First-principles data

We ran r2SCAN meta-GGA on trigonal Mn1 Na1 Te2 [P-3m1, #164] (remark: the magnetic order is undecided) and found that its net moment is 1.00 μB/atom.